Compound	System	Method	Remark	Result
reaction Ni(tmeda)Cl* → Ni(tmeda)* + Cl* on Ni/Si-terminated NiSi(111)	tmeda: tetramethylethylenediamine	rev-vdW-DF2	this method missed its lab check; no saddle, as the path falls straight to the products	energy of the proposed path's top above the adsorbed reactant 0.00 eV
amorphous InGaZnO4 of low density (4.75 g/cm³)	O atom (neighbours In at 2.04 Å (which has 5 O), In at 2.06 Å (4 O), In at 2.14 Å (4 O); 2.99 Å from the defect) at interstitial H (charge -1; as H on metal; nearest metals In at 1.7 Å, In at 3.0 Å, Ga at 3.2 Å, In at 3.3 Å and Zn at 3.6 Å)	r²SCAN	not checked against measurements; a learned potential made the glass; usually not the lowest form at this charge; without the cell's charged background, about 0.2 eV higher per unit of positive charge; with the core hole its sign may differ	initial-state O 1s binding-energy shift (relative to its element's mean in the defect-free film) -0.50 eV; initial-state O 1s binding-energy shift (relative to the same atom without the defect) -0.73 eV